Crystal & Symmetry & System & Method & Result & expt. \\
\hline
TiGeO4 & Cmmm & - & RPA@r2SCAN & ΔE$_f$ -2.52 eV/atom & - \\
Ti$_2$CSb & R$\bar{3}$m & - & GGA-PBEsol & ΔE$_f$ -0.74 eV/atom & - \\
YBS3 & C2/m & - & GGA-PBEsol & V/N 17.5 Å^3/atom & - \\
TiIr & Cmcm & - & LDA+SOC & electronic DOS in a window of about ±0.2 eV centered on the Fermi energy 0.900 states/eV per atom & - \\
Zn$_3$Ga$_3$Te$_2$SeI$_3$ & P31m & - & r2SCAN+D3(BJ) & conduction-band effective mass 0.16 mₑ & - \\
MoO3 & P63 & - & HSE06 hybrid DFT & computed E$_{gap}$ 3.59 eV & MoO3 (α): band gap = 3.0 eV (approximate, reported values vary from 2.7 to 3.2 eV) \\
PtAgCuAl$_3$ & Pmm2 & - & r2SCAN meta-GGA & ΔE$_f$ -0.36 eV/atom & - \\
rutile-type iridium oxide & - & ε = +3% along [001], all other strain components zero & HSEsol+SOC & electronic DOS in a window of about ±0.2 eV centered on the Fermi energy 0.261 states/eV per atom & - \\